Computed values

| Compound | Case | Functional | Remark | Result |
|---|---|---|---|---|
| amorphous Si3N4 with 4.3 NH2 and 4.3 NH per nm² | reaction [C6H3N3]H* + RuO4 → [C6H3N3]ORuO2(OH)* at a full inhibitor layer of benzotriazole (bound by benzotriazole + NH2* → C6H4N3* + NH3; 3.4 per nm²), 1.16 nm² cell, gas at 10 Pa | transition-state theory on r2SCAN+rVV10 | not checked against measurements; its edge-sharing tetrahedra may be unusually reactive; one patch of a glass that a learned potential made; the slab has a lower form; with estimated vibrations | Arrhenius activation energy for reaction from the adsorbed state (250 °C) 0.95 eV; log10 of the pre-exponential factor for the reaction from the adsorbed state in s⁻¹ at 250 °C 11.8; log10(k/s⁻¹) from the adsorbed state at 250 °C 2.7; log10 of the back-reaction rate constant in s⁻¹ at 250 °C -5.0; log10 of the reaction probability at 250 °C -6.8 |
| amorphous SiO2 with 4.1 OH/nm² | reaction [C4H9O3P]H* + Hf(MeCp)2Me(OMe) → [C4H9O3P]Hf(MeCp)2(OMe)* + CH4 (Hf(MeCp)2Me(OMe) = methoxo(methyl)bis(methylcyclopentadienyl)hafnium) at a full inhibitor layer of butylphosphonic acid (bound by BuPO3H2 + OH* → PC4H10O3* + H2O; 3.4 per nm²), less one molecule per cell,, in-plane cell area 1.45 nm², pressure of the gas 10 Pa | transition-state theory on HSE06-D3(BJ)//r2SCAN+rVV10 | not checked against measurements; from a constrained structure, not a true saddle; one patch of a glass that a learned potential made; the slab has a lower form; the true top may be higher; with estimated vibrations | Arrhenius activation energy for reaction from the adsorbed state (250 °C) 0.74 eV; log10(k/s⁻¹) from the adsorbed state at 250 °C 4.0; log10 of the back-reaction rate constant in s⁻¹ at 250 °C -6.6; log10 of the reaction probability at 250 °C -6.2 |